CdS2Sn (#38) by rVV10 → DOS within ~0.2 eV of E_F 0.209 states/eV per atom, mean Fermi speed 3.940 10⁵ m/s